Calculated properties

## RaSn<sub>2</sub>O<sub>5</sub>(001) surface [#64]
HSE06, as a correction to r2SCAN results
remark: the crystal distorts in a learned potential
EA (HSE06): 3.24 eV
IP (HSE06, most stable facet): 6.42 eV

## Rb<sub>4</sub>BaCaH<sub>8</sub> [#53]
r2SCAN results
shear modulus: 9 GPa
Young's modulus: 22 GPa